Simulation summary

DFT-r2SCAN gives YRh<sub>3</sub>B<sub>2</sub> (space group P6/mmm, no. 191) (no spin) a calculated density of 8.87 g/cm3, a cohesion energy of 6.24 eV atom⁻¹ and a density of states at the Fermi level of 0.358 per eV per atom.